| Crystal | Case | Theory | Remark | Franck-Condon photoionization energy for electron release from charge -1 [eV] |
|---|---|---|---|---|
| monoclinic HfO₂ | silicon substituting for hafnium (Si_Hf), net magnetization 0 μB (q = 0), 1 μB (q = -1), metastable geometry for q = 0 | DD-r²SCAN | such values missed their lab check | 3.71 |